First-principles data

| Formula | Case | Functional | Remark | Result |
|---|---|---|---|---|
| low-density amorphous InGaZnO4 (4.75 g/cm³) | O atom (neighbours Ga at 1.80 Å (which has 4 O), Zn at 1.90 Å (4 O), Zn at 2.01 Å (4 O); 1.72 Å from the defect) at an O vacancy (charge +2; the missing O was bonded to 1 In, 1 Ga and 1 Zn; nearest metals Zn at 1.7 Å, In at 2.3 Å, Ga at 2.3 Å, Ga at 3.3 Å and Zn at 3.5 Å), 1 eV broadening, energy scale calibrated to ZnO's measured peak | LAK with a full core hole on r2SCAN geometries | not checked against measurements; a learned potential made the glass | O K-edge XAS peak cross-section (1st of 2 peaks) 1.41 Mb; O K-edge XAS peak cross-section (peak 2 of 2) 0.47 Mb |
| amorphous indium-zinc oxide (1:3 In:Zn) | O atom (neighbours Zn at 1.88 Å (which has 4 O), Zn at 2.02 Å (5 O), Zn at 2.06 Å (4 O), In at 2.32 Å (4 O); 3.4 Å from the defect) at an O vacancy (charge 0; the missing O was bonded to 1 In and 3 Zn; nearest metals Zn at 1.7 Å, In at 1.9 Å, Zn at 1.9 Å, Zn at 2.2 Å and Zn at 3.0 Å), 1 eV broadening, energy scale calibrated to ZnO's measured peak | LAK with a full core hole on r2SCAN geometries | not checked against measurements; a learned potential made the glass; it may ionize in a larger cell | O K-edge XAS peak cross-section (1st of 4 peaks) 0.75 Mb; O K-edge XAS peak cross-section (peak 2 of 4) 0.77 Mb; oxygen K-edge X-ray absorption cross section at peak 3 of 4 0.62 Mb; O K-edge absorption cross section at the 4th of 4 peaks 0.61 Mb |